Calculated properties

Q: What does r²SCAN give for YScSeS in R3m?
A: The centre of gravity of the occupied S 3p states with respect to the Fermi energy is -5.77 eV.

Q: What does r²SCAN give for Y6CSe2S3 in C2/m?
A: The centre of gravity of the occupied S 3p states with respect to the Fermi energy is -5.28 eV.

Task: estimate the r2SCAN+rVV10 result for BiCuIn4Se8 in R3m.
Answer: centre of gravity of the occupied In 5s states with respect to the Fermi energy -6.25 eV, occupation n_5p per In atom 1.6, occupation n_4p per Se atom 4.6 and centre of gravity of the occupied Se 4p states with respect to the Fermi energy -2.71 eV

Task: estimate the r2SCAN+rVV10 result for La3P2Se in Immm.
Answer: centre of gravity of the occupied Se 4p states with respect to the Fermi energy -4.05 eV

Task: estimate the r2SCAN+rVV10 result for antimony telluride in Fdd2.
Answer: centre of gravity of the occupied Te 5p states with respect to the Fermi energy -2.73 eV

Q: What does r2SCAN+rVV10 give for AgSbTeSe in Cm?
A: The centre of gravity of the occupied Te 5s states with respect to the Fermi energy is -11.66 eV, the occupation n_5p per Te atom is 4.3, the centre of gravity of the occupied Te 5p states with respect to the Fermi energy is -3.29 eV, the occupation n_4p per Se atom is 4.7 and the centre of gravity of the occupied Se 4p states with respect to the Fermi energy is -2.84 eV.

Q: What does r²SCAN give for ordered ScAs0.5P0.5 in P6_3/mmc?
A: The centre of gravity of the occupied P 3p states with respect to the Fermi energy is -2.84 eV.

Q: What does r2SCAN+rVV10 give for Yb4Bi3 in I-43d?
A: The centre of gravity of the occupied Bi 6p states with respect to the Fermi energy is -2.24 eV.

Task: estimate the r2SCAN+rVV10 result for LaAlBi2 in P6/mmm.
Answer: centre of gravity of the occupied Bi 6s states with respect to the Fermi energy -10.67 eV, occupation n_6p per Bi atom 3.3 and centre of gravity of the occupied Bi 6p states with respect to the Fermi energy -2.20 eV

Task: estimate the r²SCAN result for Y4GaSe2S in P2/m.
Answer: centre of gravity of the occupied Se 4p states with respect to the Fermi energy -4.73 eV, occupation n_3p per S atom 4.7 and centre of gravity of the occupied S 3p states with respect to the Fermi energy -5.17 eV

Q: What does r2SCAN+rVV10 give for Rb3Ce3CrSe8 in R-3m?
A: The centre of gravity of the occupied Cr 3d states with respect to the Fermi energy is -2.28 eV, the occupation n_4p per Se atom is 4.7 and the centre of gravity of the occupied Se 4p states with respect to the Fermi energy is -2.29 eV.

Task: estimate the r2SCAN+rVV10 result for K2PaI8 in C2/m.
Answer: centre of gravity of the occupied I 5p states with respect to the Fermi energy -2.57 eV

Q: What does r2SCAN+rVV10 give for Rb3Ce2MgS6 in C2/m?
A: The centre of gravity of the occupied S 3p states with respect to the Fermi energy is -2.36 eV.

Q: What does r2SCAN+rVV10 give for LaTeS in P4/nmm?
A: The centre of gravity of the occupied Te 5p states with respect to the Fermi energy is -4.00 eV, the occupation n_3p per S atom is 4.7 and the centre of gravity of the occupied S 3p states with respect to the Fermi energy is -3.75 eV.

Task: estimate the r²SCAN result for Y4SnGeC in Cmcm.
Answer: centre of gravity of the occupied Ge 4s states with respect to the Fermi energy -8.15 eV, occupation n_4p per Ge atom 3.4, centre of gravity of the occupied Ge 4p states with respect to the Fermi energy -1.88 eV, occupation n_2p per C atom 3.3 and centre of gravity of the occupied C 2p states with respect to the Fermi energy -2.42 eV

Q: What does r2SCAN+rVV10 give for Rb4Np3S10 in I4/mmm?
A: The centre of gravity of the occupied S 3p states with respect to the Fermi energy is -2.12 eV.